DFT results

Within LDA on rescaled PBEsol geometries, the [1-10]-oriented step edge on the (110) face of Ta (space group Im-3m) (unreconstructed, monatomic height) (remark: not checked against measurements; not resolved from the numerical error) is found to have a step-step repulsion coefficient A (in an energy per length of A/w² for terraces of width w) of 26 meV Å.
The open step along [11-2] on the (111) surface of Ir (space group Fm-3m) (unreconstructed, one layer high) was studied in r2SCAN+rVV10 on rescaled PBEsol geometries (remark: not checked against measurements; not resolved from the numerical error), where its step-step repulsion coefficient A (in an energy per length of A/w² for terraces of width w) equals 505 meV Å.
Within PBEsol, the [001]-oriented step edge on the (110) face of W (space group Im-3m) (unreconstructed, monatomic height) (remark: not checked against measurements; not resolved from the numerical error) is found to have a step-step repulsion coefficient A (in an energy per length of A/w² for terraces of width w) of -254 meV Å.
The close-packed step edges (alternating A/B) on the (0001) face of Ru (space group P6<sub>3</sub>/mmc) (unreconstructed, monatomic height) was studied in r2SCAN+rVV10 on rescaled PBEsol geometries (remark: not checked against measurements; not converged with the slab's thickness or the k-mesh; not resolved from the numerical error), where its step-step repulsion coefficient A (in an energy per length of A/w² for terraces of width w) equals 207 meV Å.
The [1-10]-oriented step edge on the (110) face of Cu (space group Fm-3m) (unreconstructed, monatomic height) was studied in PBEsol (remark: not checked against measurements; not converged with the slab's thickness or the k-mesh; not resolved from the numerical error), where its step-step repulsion coefficient A (in an energy per length of A/w² for terraces of width w) equals 106 meV Å.
Within RPBE on rescaled PBEsol geometries, the non-close-packed step running along [11-2] on the (111) surface of Al (space group Fm-3m) (unreconstructed, monatomic height) (remark: not checked against measurements; not resolved from the numerical error) is found to have a step-step repulsion coefficient A (in an energy per length of A/w² for terraces of width w) of 21 meV Å.
The step along [-111] on the (211) surface of Mo (space group Im-3m) (unreconstructed, one layer high) was studied in r2SCAN+rVV10 on rescaled PBEsol geometries (remark: not checked against measurements; not resolved from the numerical error), where its step-step repulsion coefficient A (in an energy per length of A/w² for terraces of width w) equals -321 meV Å.